Formula & Symmetry & System & Method & Remark & Result \\
\hline
Ta$_2$MoOs intermetallic & Fm$\bar{3}$m & - & DFT (r2SCAN) & - & bulk modulus B$_0$ 279 GPa \\
PrAgCd intermetallic & Pnma & treated as non-magnetic & DFT (r2SCAN) & - & formation energy -0.3 eV atom⁻¹ \\
CuAuGa$_2$Te$_2$Se$_2$ & C2 & - & hybrid DFT (HSE06) & - & computed bandgap 0.7 eV \\
ordered SnTe$_{0.75}$S$_{0.25}$ (010) & Pmn2$_1$ & - & DFT (r2SCAN) & - & surface energy per unit area 0.1 J/m^2 \\
zircon-type dysprosium arsenate & - & - & DFT (r2SCAN) & 4f moments left out & magnetic moment per atom 0.0 μ_B/atom \\
Y$_2$SiCl$_2$ (0001) & R$\bar{3}$m & - & r2SCAN+rVV10 & - & E$_{vac}$ − E$_{CBM}$ (semilocal DFT) 4.32 eV; ionization potential (semilocal DFT) 4.37 eV \\
CoGa$_4$ intermetallic & Im$\bar{3}$m & - & DFT (r2SCAN) & - & maximum magnetic moment on an individual atom 0.93 μB; μ_0M_s 0.15 T; spin polarization ratio at the Fermi energy (absolute value) 13 %; min(E$_{non}$-FM) − E$_{FM}$ 72 meV per magnetic atom \\
Zn$_2$Mn$_2$Nb$_2$O$_9$ (zinc manganese niobium oxide) & P$\bar{3}$c1 & - & hybrid DFT (HSE06) & - & computed smallest direct gap 3.58 eV; volumetric mass density 5.56 g cm⁻³; decomposition energy (negative if stable) 23 meV/atom \\